Computed values

| crystal | symmetry | theory | remark | formation energy [eV per atom] |
|---|---|---|---|---|
| PdPtS₂ | Pmm2 | DFT (PBE) | doubtful: it includes the strain energy of another functional's geometry | -0.37 |
| Mn₄Pt₅Ni₇ | Cmm2 | DFT (r2SCAN) | - | -0.37 |